Formula	Space group	System	Method	Remark	Result
TaMo3S7Te	Cm	-1.5% biaxial strain in the (100) plane	r2SCAN+D3(BJ)	-	computed energy band gap 0.00 eV
NbAs	#194	-	r²SCAN	-	enthalpy of formation -0.53 eV atom⁻¹
NaSbO3	#63	-	vdW-DF2	doubtful: it includes the strain energy of another functional's geometry	energy relative to the Pnma phase 21.66 meV per atom
AuTlH4	Cmmm	-	optB88-vdW	-	electronic DOS in a window of about ±0.2 eV centered on the Fermi energy 0.083 states/eV per atom